Calculated properties

formula; symmetry; case; functional; remark; result
La4Ir3Ga; Pmm2; Pt_{Ir} defect (site 2 of 3), substituted fraction x = 1/12; DFT-HSE06; -; DOS within ~0.4 eV of EF 0.514 states/eV per atom
RbNa2Au3BiSb; R3m; -; DFT-PBEsol; -; "crystal density 8.200 g cm⁻³; average distance from each atom to its closest neighbor 2.954 angstrom; lattice parameter a 5.835 angstrom; unit-cell edge length c 21.69 angstrom; mean interatomic distance between bismuth and its 3 nearest neighbouring atoms 2.789 angstrom; mean interatomic distance between antimony and its 3 nearest neighbouring atoms 2.693 angstrom"
fcc Ag; -; Ru_{Ag} defect, substituted fraction x = 1/27; DFT-PBEsol; doubtful; substitution energy E_sub 1.9 eV
K2AuMnBr6; P-1; Pb_{K} defect, substituted fraction x = 1/6; PBEsol+DMFT; -; "max. long-lived d moment (PM state) 4.657 μB; highest instantaneous on-site magnetic moment of the d electrons 4.696 μB"
CaPtAs (110) surface; Pmc2_1; 11.7 Å thin film; DFT (LDA); -; EA 3.8 eV
Hf4C2AsTe (11-20) surface; P-6m2; 6.9 Å thin film; HSE12s; -; DOS within ~0.2 eV of EF 0.394 states/eV per atom
B1 ScAs (001) surface; -; 16.2 Å thin film; SOGGA; -; γ_surf 0.8 J/m^2
D022 TaAl3; I4/mmm; -; DFT-r2SCAN; -; DOS within ~0.4 eV of EF 0.165 states/eV per atom